Simulation summary

DFT (r2SCAN) predicts that cubic Na2ZrOsO6 (space group No. 225) has a reflectance dip wavelength of 680 nm and a reflectance at the dip minimum of 4 %.

DFT (r2SCAN) gives La3PdAg2In3 (space group P-62m) a reflectance dip wavelength of 400 nm and a reflectance at the dip minimum of 42 %.

DFT (r2SCAN) gives Zr2CrIr2CuAl2 (space group P-4m2) a reflectance dip wavelength of 460 nm and a reflectance at the dip minimum of 45 %.

DFT (r2SCAN) predicts that hexagonal Mo2N (space group No. 194) has a reflectance dip wavelength of 490 nm and a reflectance at the dip minimum of 47 %.